{"compound": "monoclinic WSi₃O₈", "space_group": "C2, monoclinic", "system": "uniaxial [001] strain of +1%", "method": "HSE06@PBE", "theoretical band gap [eV]": 2.66}